Within PET-MAD-S 1.6 (machine-learned potential), In6P5As (C222, No. 21) is found to have an elastic Debye temperature of 272.2 K.